When a neutral magnesium vacancy in CdI2-type MgI2 (supercell of 27 atoms, under iodine-rich conditions) is calculated with PBE+D3(BJ), the defect formation energy is 0.62 eV.
We ran AM05 on a neutral P vacancy in AlGaNP (R3m) (28-atom cell, from the pure elements) (remark: doubtful: it includes the strain energy of another functional's geometry) and found that its defect formation energy is 1.28 eV.
When a neutral Pd vacancy in FePtPd2Ni4 (P4mm) (32-atom cell, from the pure elements) is calculated with r²SCAN, the defect formation energy is 1.34 eV.
When a neutral magnesium vacancy (site 2 of 3) in hexagonal CaMg4Hf (P-6m2) (relative to the pure elements, supercell of 36 atoms) is calculated with PET-OMat-S (machine-learned potential), the defect formation energy is 0.69 eV.